{"formula": "4H-SiC", "sg": "P63mc", "case": "Be on Si's site next to interstitial F, 4H polytype, charge -1, on the Si site with 4 C at 1.89 to 1.90 Å, atom: F with 1 C at 1.46 Å and 1 Be at 1.54 Å, part of the defect", "xc": "r²SCAN ΔSCF", "remark": "such values missed their lab check, which had only other elements", "ΔE_B(F 1s) relative to F_C (q = +1) [eV]": -1.27, "initial-state component of the F 1s XPS chemical shift, referenced to fluorine substituting for carbon in the +1 charge state [eV]": -1.32, "final-state contribution to the F 1s core-level shift relative to F on the C site in charge state +1 [eV]": 0.05}
{"formula": "interstitial C atom in the vicinity of the a-Al₂O₃/a-InGa₃Zn₂O₈ interface", "case": "0.8 Å into the amorphous InGa3Zn2O8 from interface 2, bonded to 1 Ga + 2 O at charge +2, bonded to 1 Ga + 1 In + 1 O at charge 0", "xc": "TASK", "remark": "one site in one model; the glass itself may hold the carrier; includes a wider rearrangement of the stack; the same calculation in HSE06 missed its lab check", "defect level (+2/0) above E_V of a-InGa₃Zn₂O₈ [eV]": 2.63}
{"formula": "Si₂H₆ on hydroxylated wz-ZnO(0001) with 5.6 nm⁻² bridging OH", "case": "adsorbed without dissociation, 0.92/nm²", "xc": "rev-vdW-DF2//r²SCAN+rVV10", "remark": "not checked against measurements; the slab has an unscreened polarization field; at best metastable, as a reacted form is lower in r2SCAN+rVV10; a bond of the surface opens", "adsorption energy E_ads (negative = exothermic) [eV]": -0.72}
{"formula": "an O vacancy holding one H in amorphous In-Ga-Sn oxide (In:Ga:Sn = 4:1:1)", "case": "mean over sites, Fermi level at the conduction band minimum, against ½O2 and ½H2", "xc": "r2SCAN", "remark": "a learned potential made the glass; not checked against measurements", "ΔE_f (charge +1) [eV]": 2.85}
{"formula": "gas-phase reaction RuO(OH)₂F₂ + H₂O → RuO(OH)₃F + HF", "xc": "PW6B95-D3(BJ)//ωB97X-D3(BJ)", "remark": "the same calculation in ωB97M-V missed its lab check on transition metals' reaction enthalpies", "enthalpy change from reactants to products at 298 K [kJ mol⁻¹]": -19.4}
{"formula": "SiH₂I₂ on the Si-terminated RhSi(011) surface (MnP type, axes b < a < c) with a precoverage of 15.2 F per nm²", "case": "surface cell area 1.58 nm²", "xc": "r²SCAN+rVV10//rev-vdW-DF2", "remark": "the same calculation in rev-vdW-DF2 missed its lab check on clean surfaces; the surface itself rearranges; the layer rearranges into a lower form than its reference; an adsorbed state may be short-lived; the layer has a lower arrangement that the search missed; may include a further rebuilding of the surface; the layer is metastable", "E_ads (negative if bound) [eV]": -0.41}
{"formula": "dissociation of adsorbed CH₃C(CH₂)N into adsorbed CH₃C(CH)N and H on Ni/Si-terminated NiSi(010) (b < a < c setting)", "xc": "optB88-vdW//rev-vdW-DF2", "remark": "the same calculation in rev-vdW-DF2 missed its lab check", "barrier height from the adsorbed reactant to the transition state [eV]": 1.23}
{"formula": "rhombohedral YOF", "sg": "R-3m", "case": "Se on F's site", "xc": "DD-RSH-CAM", "remark": "the host's gap may be too wide; this method missed its lab check", "ε(+/-) − E_v [eV]": 3.79, "E_c − ε(+/-) [eV]": 4.74}
{"formula": "amorphous InGaO_x (In/Ga = 1/5)", "case": "Ga atom (with a share of the trapped electrons; neighbours O at 1.86, 1.89 and 1.91 Å; nearest metal Ga at 2.38 Å; 1.63 Å from the defect) at an O vacancy holding one H (charge -1; as H on metal; the missing O was bonded to 1 In and 2 Ga; nearest metals Ga at 1.4 Å, Ga at 1.6 Å, In at 2.4 Å, Ga at 2.8 Å and Ga at 3.4 Å)", "xc": "LAK ΔSCF on r²SCAN geometries", "remark": "not checked against measurements; a learned potential made the glass; metals trap two of the electrons, and in HSE06 such forms are almost never as stable as charge +1; without the cell's charged background, about 0.2 eV higher per unit of positive charge", "Ga 2p binding energy relative to the average for gallium in the defect-free film [eV]": -0.65}
{"formula": "amorphous ZnSnO3", "case": "reaction Sn-O + NH3 → Sn-NH2 + H-O of one molecule with one Sn-O bond, at one 1.96 Å bond picked for a low transition state, with the attacked Sn bonded to 5 O, and the leaving O to 1 Sn and 2 Zn at angles of 110° and 112° to the bond, in the product", "xc": "r²SCAN+rVV10", "remark": "a learned potential made the glass; other bonds change too; the attacked bond doesn't fully break", "Sn(attacked)–O(leaving) distance [Å]": 2.09, "Sn–N_mol distance at the attacked Sn [Å]": 2.02, "distance of the transferred hydrogen atom from the molecule's nitrogen atom [Å]": 3.62, "O(leaving)–H(transferred) distance [Å]": 0.99}
{"formula": "ZrSi2", "sg": "Cmcm", "case": "C49 structure, axes c < a < b, in tension along [001], other stresses relaxed", "xc": "r2SCAN", "remark": "past the first instability in r2SCAN", "spacing of the Si-Si neighbours stretched most by the load at 25% strain in tension [Å]": 2.690, "spacing of the Si-Si neighbours stretched most by the load at 27.5% strain in tension [Å]": 2.752}
{"formula": "bare zinc-blende ZnS(110)", "case": "etch step ClF3(g) → ClF2 (on 1 S and 1 Zn) + F (on 1 Zn) (ClF3 breaking its Cl-F bond), 1.22 nm² cell", "xc": "transition-state theory on rev-vdW-DF2//r²SCAN+rVV10", "remark": "not checked against measurements; a barrierless path may exist", "common logarithm of the elementary-step rate constant in s⁻¹ at 25 °C, referenced to the adsorbed state": 11.1, "common logarithm of the elementary-step rate constant in s⁻¹ at 250 °C, referenced to the adsorbed state": 11.6, "common logarithm of the elementary-step rate constant in s⁻¹ at 600 °C, referenced to the adsorbed state": 11.9}